[r2SCAN meta-GGA] B on the Si site of a Si dangling bond with back bonds to two C and one N, near the interface of nitrided SiO2 on (11-20) 4H-SiC, 0.7 Å into the 4H-SiC from interface 1 (remark: one site in one model; one charge is only metastable; the same calculation in HSE06 missed its lab check): 0/-1 trap level above the valence band edge of 4H-SiC = 2.96 eV, -1/-2 trap level above the valence band edge of 4H-SiC = 3.44 eV